r2SCAN run on O4SbSc (space group P21/c) finished: bulk modulus = 195 GPa
r2SCAN+U run on Cu3LiO6Ti2 (space group P63/mcm) finished: bulk modulus = 118 GPa
r2SCAN+rVV10 run on AlGa2LiTe3 (space group P2/c) finished: bulk modulus = 39 GPa
r2SCAN run on ordered ZnSe0.25S0.75 (space group Amm2) finished: bulk modulus = 68 GPa